First-principles data

* F⁻-induced Si-N bond rupture with NH<sub>4</sub>⁺ present in the Si(CH<sub>3</sub>)(NH<sub>2</sub>)<sub>2</sub>-NHSiH<sub>3</sub> cluster model of SiCN in aqueous media, with 3 extra water molecules treated explicitly, 1 mol L⁻¹ preassembled etchant, via an associative pathway: ωB97M-V/SMD//B3LYP-D4 (remark: this method missed its lab check; probably overstates the barrier, as another protonated group would leave first; ωB97M-V's Si-N barriers are far below those from measured etch rates) ΔG‡ at 25 °C (maximum rise in G from the reactants or any prior minimum) 65.0 kJ/mol, log10 of the Eyring rate constant per bond (s⁻¹) at 25 °C and 1 M preassociated etchant 1.4
* the aqueous cleavage of the Y-O bond of Y(OH)2(H2O)-OSi(OH)3 (a cluster model of a silicate of Y) by water, 3 further explicit waters, in pure water, hydrolysis: ωB97M-V/C-PCM//B3LYP-D4 (remark: this method missed its lab check; the metal has fewer neighbors than in many solids, so may react far more easily than its film; the metal may hold too few waters; ωB97M-V's barriers on metals are below measured ones; forms with a further bridge, which can be much lower, were left out) ΔG‡ at 25 °C (maximum rise in G from the reactants or any prior minimum) 37.4 kJ/mol, decadic logarithm of the Eyring–Polanyi rate per bond in s⁻¹ at 25 °C in neat water 6.2
* the aqueous cleavage of the Si-H bond of SiH(GeH3)2-H (a cluster model of SiGe) by HF with H3O⁺, 3 further explicit waters, etchant at 1 mol/L, its parts already together, direct path with no adduct: PBE0-D3(BJ)/SMD//B3LYP-D4 (remark: this method missed its lab check) ΔG‡ at 25 °C (maximum rise in G from the reactants or any prior minimum) 97.5 kJ/mol, log10 of the Eyring rate constant per bond (s⁻¹) at 25 °C and 1 M preassociated etchant -4.3
* the aqueous cleavage of the Hf-O bond of Hf(OH)3-OY(OH)2(H2O) (a cluster model of doped or mixed HfO2) by water, 3 further explicit waters, in pure water, hydrolysis: PBE0-D3(BJ)/SMD//B3LYP-D4 (remark: this method missed its lab check; the metal has fewer neighbors than in many solids, so may react far more easily than its film; the metal may hold too few waters; ωB97M-V's barriers on metals are below measured ones; forms with a further bridge, which can be much lower, were left out) ΔG‡ at 25 °C (maximum rise in G from the reactants or any prior minimum) 50.6 kJ/mol, decadic logarithm of the Eyring–Polanyi rate per bond in s⁻¹ at 25 °C in neat water 3.9
* aqueous cleavage of the Si-P bond of Si(OH)3-PH2 (a cluster model of phosphorus-doped silicon) by HF, 3 additional explicit water molecules, 1 M etchant, direct pathway without an adduct, not the lowest path found: LC-ωPBE-D3(BJ)/SMD//B3LYP-D4 (remark: this method missed its lab check) ΔG‡ at 25 °C (maximum rise in G from the reactants or any prior minimum) 65.6 kJ/mol
* Ge-N bond-breaking reaction in wet etching of an oxidized germanium nitride surface (modeled as the cluster GeF<sub>3</sub>-NHGe(OH)<sub>3</sub>) by aqueous HF, with 3 extra explicit water molecules and 1 M etchant, via an associative route other than the lowest route identified: r²SCAN-D4/SMD//B3LYP-D4 (remark: this method missed its lab check) ΔG‡ at 25 °C (maximum rise in G from the reactants or any prior minimum) 54.5 kJ/mol
* aqueous silicon–hydrogen bond oxidation in the Si(SiH<sub>3</sub>)<sub>3</sub>–H cluster model of Si with HO<sub>2</sub>⁻ as the oxidant, 1 M etchant plus 4 more explicit water molecules, one-step oxidation channel, not the lowest channel identified: ωB97M-V/C-PCM//B3LYP-D4 (remark: this method missed its lab check; probably too high, as this functional overestimates saddles with a long O-O bond) ΔG‡ at 25 °C (maximum rise in G from the reactants or any prior minimum) 94.4 kJ/mol
* the aqueous cleavage of the Si-N bond of Si(NH2)2F-NHSiH3 (a cluster model of silicon nitride) by water (helped by H3PO4), 3 further explicit waters, etchant at 1 mol/L, associative path: r²SCAN-D4/SMD//B3LYP-D4 (remark: this method missed its lab check; probably overstates the barrier, as another protonated group would leave first; another of the molecules may react from a side branch more easily; ωB97M-V's Si-N barriers are far below those from measured etch rates) ΔG‡ at 25 °C (maximum rise in G from the reactants or any prior minimum) 63.7 kJ/mol, lg(k/s⁻¹) per bond from Eyring theory at 25 °C and c(etchant) = 1 mol/L 1.6
* aqueous cleavage of the Ge-Si bond of Ge(OH)-Si at a corner of a ten-atom cage cut from silicon and capped with H, as on a (111) face, with Si elsewhere (a cluster model of SiGe) by water, direct reaction in pure water with 3 more waters included explicitly, no intermediate adduct: ωB97M-V/SMD//B3LYP-D4 (remark: this method missed its lab check; ωB97M-V's barriers for Ge and SiGe are far above those from measured etch rates) ΔG‡ at 25 °C (maximum rise in G from the reactants or any prior minimum) 150.5 kJ/mol, decadic logarithm of the Eyring–Polanyi rate per bond in s⁻¹ at 25 °C in neat water -13.6
* Si-O bond cleavage in SiF-O by aqueous HF, at a vertex of the Si<sub>6</sub>O<sub>9</sub> prism on the lateral edge between its two triangles, other vertices bearing H (SiO<sub>2</sub> cluster model), associative pathway, 3 additional explicit waters, etchant concentration 1 mol/L: PBE0-D3(BJ)/SMD//B3LYP-D4 (remark: this method missed its lab check) ΔG‡ at 25 °C (maximum rise in G from the reactants or any prior minimum) 56.0 kJ/mol, lg(k/s⁻¹) per bond from Eyring theory at 25 °C and c(etchant) = 1 mol/L 3.0
* the aqueous oxidation of the Ge-Si bond of GeH(OH)2-SiH3 (a cluster model of SiGe) by H2O2 with F⁻, 3 further explicit waters, etchant at 1 mol/L, its parts already together, multistep oxidation: LC-ωPBE-D3(BJ)/SMD//B3LYP-D4 (remark: this method missed its lab check; ωB97M-V's barriers for Ge and SiGe are far above those from measured etch rates) ΔG‡ at 25 °C (maximum rise in G from the reactants or any prior minimum) 97.1 kJ/mol, log10 of the Eyring rate constant per bond (s⁻¹) at 25 °C and 1 M preassociated etchant -4.2
* Si–Si bond-breaking reaction between HF and the silicon model molecule SiH<sub>3</sub>-SiH<sub>3</sub> in H2O solution, associative pathway, 6 additional explicit waters, etchant concentration 1 mol/L: LC-ωPBE-D3(BJ)/SMD//B3LYP-D4 (remark: this method missed its lab check) ΔG‡ at 25 °C (maximum rise in G from the reactants or any prior minimum) 110.9 kJ/mol, lg(k/s⁻¹) per bond from Eyring theory at 25 °C and c(etchant) = 1 mol/L -6.6
* the aqueous cleavage of the Si-O bond of SiF3-OSn(OH)3 (a cluster model of a silicate of Sn) by HF2⁻, 3 further explicit waters, etchant at 1 mol/L, an alternative to the lowest path found, associative path: ωB97M-V/C-PCM//B3LYP-D4 (remark: this method missed its lab check; the metal has fewer neighbors than in many solids, so may react far more easily than its film; the metal may hold too few waters; forms with a further bridge, which can be much lower, were left out) ΔG‡ at 25 °C (maximum rise in G from the reactants or any prior minimum) 45.8 kJ/mol
* the aqueous cleavage of the Si-O bond of Si(OSiH3)(OH)2-OSiH3 (a cluster model of SiO2) by water, 6 further explicit waters, in pure water, associative path: r²SCAN-D4/SMD//B3LYP-D4 (remark: this method missed its lab check) ΔG‡ at 25 °C (maximum rise in G from the reactants or any prior minimum) 66.5 kJ/mol, decadic logarithm of the Eyring–Polanyi rate per bond in s⁻¹ at 25 °C in neat water 1.1
* the aqueous cleavage of the Si-O bond of SiF3-OSi(OH)3 (a cluster model of SiO2) by OH⁻, 4 further explicit waters, etchant at 1 mol/L, associative path: PBE0-D3(BJ)/SMD//B3LYP-D4 (remark: this method missed its lab check) ΔG‡ at 25 °C (maximum rise in G from the reactants or any prior minimum) 65.6 kJ/mol, lg(k/s⁻¹) per bond from Eyring theory at 25 °C and c(etchant) = 1 mol/L 1.3
* the aqueous oxidation of the Ge-Ge bond of GeH(GeH3)(OH)-GeH3 (a cluster model of germanium) by H2O2 with F⁻, 3 further explicit waters, etchant at 1 mol/L, its parts already together, one-step oxidation: r²SCAN-D4/SMD//B3LYP-D4 (remark: this method missed its lab check; ωB97M-V's barriers for Ge and SiGe are far above those from measured etch rates) ΔG‡ at 25 °C (maximum rise in G from the reactants or any prior minimum) 94.2 kJ/mol, log10 of the Eyring rate constant per bond (s⁻¹) at 25 °C and 1 M preassociated etchant -3.7
* the aqueous cleavage of the Si-O bond of Si(OH)3-OC2H5 (a cluster model of deposited SiO2) by HF with H3O⁺, 3 further explicit waters, etchant at 1 mol/L, its parts already together, associative path: LC-ωPBE-D3(BJ)/SMD//B3LYP-D4 (remark: this method missed its lab check) ΔG‡ at 25 °C (maximum rise in G from the reactants or any prior minimum) 64.7 kJ/mol, log10 of the Eyring rate constant per bond (s⁻¹) at 25 °C and 1 M preassociated etchant 1.5
* aqueous cleavage of the Hf-O bond of Hf(OH)<sub>3</sub>-OTi(OH)<sub>3</sub> (a cluster model of doped or mixed HfO<sub>2</sub>) by HF, 3 additional explicit waters, etchant concentration 1 mol L⁻¹, via initial coordination of the entering ligand to the metal, not the lowest route located: r²SCAN-D4/SMD//B3LYP-D4 (remark: this method missed its lab check; the metal has fewer neighbors than in many solids, so may react far more easily than its film; the metal may hold too few waters; ωB97M-V's barriers on metals are below measured ones; forms with a further bridge, which can be much lower, were left out) ΔG‡ at 25 °C (maximum rise in G from the reactants or any prior minimum) 76.8 kJ/mol
* reaction of H<sub>3</sub>O⁺(aq) with the ScN model cluster Sc(OH)F(H<sub>2</sub>O)-NHSc(OH)<sub>2</sub>(H<sub>2</sub>O) that hydrolyzes the Sc–N bond, extra explicit H2O: 3, etchant: 1 mol/L, reaction type: hydrolysis: ωB97M-V/SMD//B3LYP-D4 (remark: this method missed its lab check; the metal has fewer neighbors than in many solids, so may react far more easily than its film; the metal may hold too few waters; ωB97M-V's barriers on metals are below measured ones; forms with a further bridge, which can be much lower, were left out) ΔG‡ at 25 °C (maximum rise in G from the reactants or any prior minimum) 57.7 kJ/mol, lg(k/s⁻¹) per bond from Eyring theory at 25 °C and c(etchant) = 1 mol/L 2.7
* oxidation of the Si–Ge bond in the SiGe cluster model Si(GeH<sub>3</sub>)(OH)<sub>2</sub>-GeH<sub>3</sub> by H<sub>2</sub>O<sub>2</sub> in aqueous solution, 1 M etchant plus 2 more explicit water molecules, one-step oxidation channel, not the lowest channel identified: ωB97M-V/C-PCM//B3LYP-D4 (remark: this method missed its lab check; ωB97M-V's barriers for Ge and SiGe are far above those from measured etch rates) ΔG‡ at 25 °C (maximum rise in G from the reactants or any prior minimum) 111.2 kJ/mol
* oxidation of the Si-H bond of Si(SiH<sub>3</sub>)F<sub>2</sub>-H by H<sub>2</sub>O<sub>2</sub> in NH<sub>3</sub>-containing aqueous solution, Si(SiH<sub>3</sub>)F<sub>2</sub>-H modelling Si, 1 mol dm⁻³ preassociated etchant, 3 further water molecules treated explicitly, oxidation in more than one elementary step: PBE0-D3(BJ)/SMD//B3LYP-D4 (remark: this method missed its lab check) activation free energy at 25 °C (largest rise from the reactants or any earlier minimum, on or off the pathway) 52.6 kJ/mol, log10 of the Eyring rate constant per bond (s⁻¹) at 25 °C and 1 M preassociated etchant 3.6
* aqueous oxidation of the Si-H bond of SiH2(CH3)-H (a cluster model of hydrogen-rich SiC or SiCO) by HO2⁻, stepwise oxidative pathway, 1 M etchant, 3 added explicit waters: ωB97M-V/SMD//B3LYP-D4 (remark: this method missed its lab check) ΔG‡ at 25 °C (maximum rise in G from the reactants or any prior minimum) 87.6 kJ/mol, lg(k/s⁻¹) per bond from Eyring theory at 25 °C and c(etchant) = 1 mol/L -2.6, per-bond log_10(k<sub>TST</sub>/L mol⁻¹ s⁻¹) at 25 °C in the dilute limit -2.6
* the aqueous cleavage of the Cd-Se bond of Cd(OH)(H2O)2-SeH (a cluster model of CdSe) by HF, 3 further explicit waters, etchant at 1 mol/L, a path on which the metal first binds the new group: ωB97M-V/SMD//B3LYP-D4 (remark: this method missed its lab check; the metal has fewer neighbors than in many solids, so may react far more easily than its film; the metal may hold too few waters; ωB97M-V's barriers on metals are below measured ones) ΔG‡ at 25 °C (maximum rise in G from the reactants or any prior minimum) 60.4 kJ/mol, lg(k/s⁻¹) per bond from Eyring theory at 25 °C and c(etchant) = 1 mol/L 2.2
* Si–Si backbond rupture by NH<sub>2</sub>O⁻ in an aqueous medium at a Si(100) site modeled as SiHF-Si on an edge of a Si10 cage with H termination, with 3 extra explicit water molecules and 1 M etchant, via an associative route other than the lowest route identified: LC-ωPBE-D3(BJ)/SMD//B3LYP-D4 (remark: this method missed its lab check; rough, as a constrained structure stands in for a saddle) ΔG‡ at 25 °C (maximum rise in G from the reactants or any prior minimum) 66.0 kJ/mol
* the aqueous oxidation of the Ge-Si bond of GeH(SiH3)2-SiH3 (a cluster model of SiGe) by peracetic acid, 3 further explicit waters, etchant at 1 mol/L, an alternative to the lowest path found, multistep oxidation: r²SCAN-D4/SMD//B3LYP-D4 (remark: this method missed its lab check; rough, as a constrained structure stands in for a saddle; ωB97M-V's barriers for Ge and SiGe are far above those from measured etch rates) ΔG‡ at 25 °C (maximum rise in G from the reactants or any prior minimum) 75.3 kJ/mol
* the aqueous cleavage of the Al-N bond of AlF2(H2O)-NHAl(OH)2(H2O) (a cluster model of AlN) by H2O2 (keeping its O-O bond), 3 further explicit waters, etchant at 1 mol/L, a path on which the metal first binds the new group: LC-ωPBE-D3(BJ)/SMD//B3LYP-D4 (remark: this method missed its lab check; the metal has fewer neighbors than in many solids, so may react far more easily than its film; the metal may hold too few waters; ωB97M-V's barriers on metals are below measured ones; forms with a further bridge, which can be much lower, were left out) ΔG‡ at 25 °C (maximum rise in G from the reactants or any prior minimum) 64.6 kJ/mol, lg(k/s⁻¹) per bond from Eyring theory at 25 °C and c(etchant) = 1 mol/L 1.5
* reaction of HF with In(OH)<sub>2</sub>(H<sub>2</sub>O)–AsH<sub>2</sub> (model compound for InAs) that cleaves the In–As linkage in aqueous solution, 4 additional explicit waters, etchant concentration 1 mol L⁻¹, via initial coordination of the entering ligand to the metal, not the lowest route located: LC-ωPBE-D3(BJ)/SMD//B3LYP-D4 (remark: this method missed its lab check; the metal has fewer neighbors than in many solids, so may react far more easily than its film; the metal may hold too few waters; ωB97M-V's barriers on metals are below measured ones) ΔG‡ at 25 °C (maximum rise in G from the reactants or any prior minimum) 85.4 kJ/mol
* aqueous cleavage of the Si-Si bond of Si(OH)3-SiH2CH3 (a cluster model of carbon-doped silicon) by HF, associative pathway, 3 additional explicit waters, etchant concentration 1 mol/L: r²SCAN-D4/SMD//B3LYP-D4 (remark: this method missed its lab check) ΔG‡ at 25 °C (maximum rise in G from the reactants or any prior minimum) 97.0 kJ/mol, lg(k/s⁻¹) per bond from Eyring theory at 25 °C and c(etchant) = 1 mol/L -4.2
* the aqueous cleavage of the Si-O bond of Si(OSiH3)F2-OSiH3 (a cluster model of SiO2) by OH⁻, 6 further explicit waters, etchant at 1 mol/L, an alternative to the lowest path found, associative path: ωB97M-V/SMD//B3LYP-D4 (remark: this method missed its lab check) ΔG‡ at 25 °C (maximum rise in G from the reactants or any prior minimum) 71.4 kJ/mol
* the aqueous cleavage of the Si-N bond of SiF2-NH in the ring SiF2NH(SiH2NH) (a cluster model of silicon nitride) by OH⁻, 3 further explicit waters, etchant at 1 mol/L, associative path: ωB97M-V/C-PCM//B3LYP-D4 (remark: this method missed its lab check; ωB97M-V's Si-N barriers are far below those from measured etch rates) ΔG‡ at 25 °C (maximum rise in G from the reactants or any prior minimum) 37.9 kJ/mol, lg(k/s⁻¹) per bond from Eyring theory at 25 °C and c(etchant) = 1 mol/L 6.2
* the aqueous cleavage of the Si-O bond of SiF3-OSiH3 (a cluster model of SiO2) by F⁻, 2 further explicit waters, etchant at 1 mol/L, associative path: LC-ωPBE-D3(BJ)/SMD//B3LYP-D4 (remark: this method missed its lab check) ΔG‡ at 25 °C (maximum rise in G from the reactants or any prior minimum) 43.8 kJ/mol, lg(k/s⁻¹) per bond from Eyring theory at 25 °C and c(etchant) = 1 mol/L 5.1
* acetic acid-aided breaking of the Si-N bond in Si(NHSiH<sub>3</sub>)<sub>2</sub>F-NHSiH<sub>3</sub>, a cluster representing silicon nitride, by water in aqueous solution, associative pathway, 3 additional explicit waters, etchant concentration 1 mol/L: PBE0-D3(BJ)/SMD//B3LYP-D4 (remark: this method missed its lab check; ωB97M-V's Si-N barriers are far below those from measured etch rates) ΔG‡ at 25 °C (maximum rise in G from the reactants or any prior minimum) 46.3 kJ/mol, lg(k/s⁻¹) per bond from Eyring theory at 25 °C and c(etchant) = 1 mol/L 4.7